DFT results

cubic BNbO4 (space group F-43m), +2% biaxial strain in the (001) plane by HSEsol -> calculated smallest direct gap 6.000 eV